r2SCAN meta-GGA gives MgHfAuZn in F-43m an interband ε2 at 0.5 eV of 0.72, an interband ε2 at 0.75 eV of 16, an interband ε2 at 1 eV of 38, an interband ε2 at 1.25 eV of 35, an interband ε2 at 1.5 eV of 21 and an interband ε2 at 2 eV of 12. r2SCAN meta-GGA predicts that Nb₂PtTi₅ in I4/mmm has a ⟨V_Bader⟩(Ti) of 12.5 Å^3, a ⟨V_Bader⟩(Nb) of 21.7 Å^3 and a ⟨V_Bader⟩(Pt) of 27.2 Å^3. r²SCAN+rVV10 gives BiInZn in F4̄3m a bulk elastic modulus of 51 GPa. r2SCAN meta-GGA gives C₃Si₃Ta₂Ti₄ in C2/c an ωp of 4.80 eV, an rms Fermi velocity ⟨v_F²⟩^(1/2) of 5.69 ×10⁵ m/s, a λ × ρ0 of 13.2 ×10⁻¹⁶ Ω m², a plasma frequency along the direction where it is lowest of 3.85 eV, an ωp,max of 5.22 eV and a resistivity scaling figure of merit ρλ for the best axis of 11.7 ×10⁻¹⁶ Ω m². HSE06 hybrid DFT gives Ba₇N₁₆Sr₅W₄ in P2₁ a computed Eg^dir of 3.24 eV, a computed band gap with SOC of 3.22 eV and a computed Eg^dir (with SOC) of 3.24 eV. r2SCAN meta-GGA gives C₅Zr₆ in P3₁12 a Zr 4d partial density of states at the Fermi level per eV per Zr atom of 0.35 and a C 2p partial density of states at the Fermi level per eV per C atom of 0.097. r2SCAN meta-GGA gives Ag₄SnZn₂ in I4/mmm a volume-normalized absorption cross section of a small nanosphere in water (400–700 nm) of 11 μm²/μm³ and a volume-normalized absorption cross section of a small nanosphere in water (700–1350 nm) of 2.1 μm²/μm³. HSE06 hybrid DFT predicts that CePS in Pnma has a computed Eg^dir of 1.27 eV. r2SCAN meta-GGA predicts that IrNiScTi in F4̄3m has a L* value of 71, a color coordinate a* of 5, a CIE 1976 b* coordinate of 3 and a chroma (C*ab) of 6. r2SCAN meta-GGA predicts that Ag₃F₉Ti in Cc has a largest local spin moment inside an integration sphere of 0.46 Bohr magnetons and an energy of the lowest competing magnetic order relative to the lowest altermagnetic order of -4.5 meV per magnetic atom. r2SCAN meta-GGA predicts that Au₄BiGe₃Sr₂ in P4̄m2 has an E_f of -0.49 eV/atom. r2SCAN meta-GGA gives Na₄Cr₂O₈·3H₂O in Fdd2 a K/μ of 1.94, a longitudinal acoustic velocity of 4.86 km s⁻¹, a vt of 2.69 km s⁻¹, an average sound speed v_avg of 3.00 km s⁻¹, a Debye temperature TD of 402 K and an amorphous limit of the lattice thermal conductivity of 1.2 W/(m K). r2SCAN meta-GGA predicts that KIF2 in R-3m has a computed energy gap of 2.13 eV. r2SCAN meta-GGA predicts that AlPd₆Sn₂ in P6̄2m has an interband ε2 at 3 eV of 9.2 and an interband ε2 at 5 eV of 7.1. r2SCAN meta-GGA gives Al₈MgPt₆ in R3̄ a L* value of 69, a color coordinate a* of 3, a CIE 1976 b* coordinate of -6 and a chroma (C*ab) of 7. r2SCAN meta-GGA gives BiPd₄Pt₄ in I4/mmm a L* value of 86, a color coordinate a* of 1, a CIE 1976 b* coordinate of 3 and a chroma (C*ab) of 3.